Calculated properties

At the r²SCAN level, BaThS3 in Pnma shows a B_0 of 59 GPa. At the r2SCAN+U+rVV10 level, Fe2Mo3O12 in P-1, No. 2 shows a total magnetic moment per atom of 0.00 μB per atom. At the r²SCAN level, Rb2TiO3 in Cmce, No. 64 shows a self-trapping energy E_ST of a hole of 0.67 eV and a separation between the STH level and the top of the valence band of 1.50 eV. According to r²SCAN, Ni12Ga4B in P4/mmm (no spin) has a ΔE_f of -0.29 eV per atom.